MgCdHgSe3 in P3m1, no. 156, (11-20) plane strained biaxially by -0.8% by mBJ -> effective mass of electrons 0.15 m_e
Pd2AuAgZn2 in P-6m2, no. 187, with the lattice vectors of Li2AuAgZn2 by DFT-PBE -> calculated band-gap energy 0.00 eV
In6CrSn2O9 in Fm-3m, no. 225 by PBE+U -> mean atomic volume 17.1 Å3/atom
TaW5Mo2 in Pm by MACE-MPA-0 (machine-learned potential) -> bulk modulus K 343 GPa
AsSbSTe2, 2D sheet, +3.2% in-plane biaxial strain by HSE06+D3(BJ) (remark: doubtful) -> ionization potential (IP) 6.18 eV
Si2GeO6 in C2, -3% biaxial strain in the (001) plane by DFT-PBE (remark: doubtful) -> harmonic average of the effective mass of holes over crystal directions 2.598 m_e
Co3PdNi3 in R3 by revPBE -> ΔEf 0.04 eV per atom
In3PAs2 in Cmc21 by PET-MAD-S 1.6 (machine-learned potential) -> Debye temperature from elastic constants 252.1 K
HfNb2TiO8 in Cmm2, no. 35 by DFT (r2SCAN) (remark: doubtful) -> density of states within about 0.4 eV of the Fermi energy 0.366 states/eV per atom, electron spin polarization in an energy window around EF 81.52 %
Ge3Si3N8 in R-3m, no. 166 by DFT-PBEsol -> calculated band-gap energy 1.64 eV
MgCu2SiS4 in Pmn21 by DFT (LDA) -> ΔEf -0.84 eV per atom
ScFeO3 in P4mm by DFT-PBEsol (remark: not the ground state) -> ΔEf -2.12 eV per atom